Simulation summary

## Ga vacancy with added 3 H near the interface of amorphous SiO2 on amorphous InGaZnO4 (model 2), 2.4 Å into the amorphous InGaZnO4 from interface 1
DFT (r2SCAN) results
remark: one site in one model; includes a wider rearrangement of the stack; not checked against measurements
binding energy relative to 3 separated H interstitials 5.0 Å deep in amorphous InGaZnO4 (positive for binding), with the Fermi level at the a-InGaZnO4 midgap: 2.33 eV